GeSe₂ glass, reaction Se-Se + HBr → Se-Br + H-Se of one molecule with one Se-Se bond, at one 2.34 Å bond picked for a low transition state and for a low product, with the attacked Se bonded to 1 Se and 1 Ge, and the leaving Se to 1 Se and 1 Ge at an angle of 101° to the bond / rev-vdW-DF2 on r2SCAN+rVV10 geometries (remark: the same calculation in r2SCAN+rVV10 missed its lab check on reaction energies; a learned potential made the glass; counted from a lower form of the glass) / reaction energy relative to the gas-phase molecule and the pristine glass (negative = exothermic): -0.18 eV
an As vacancy with added 2 H near the interface of Al2O3 on cation-terminated In0.5Ga0.5As(001), 2.0 Å into the In0.5Ga0.5As from interface 1, the upper cation-terminated (001) face of In0.5Ga0.5As against Al2O3 / hybrid DFT (HSE06) (remark: one site in one model; the passivant doesn't stay bonded at the defect; its depth differs with its charge; this method missed its lab check) / isotropic hyperfine coupling constant A_iso of the 115In nucleus with the most spin density, charge state +4: 5778.9 MHz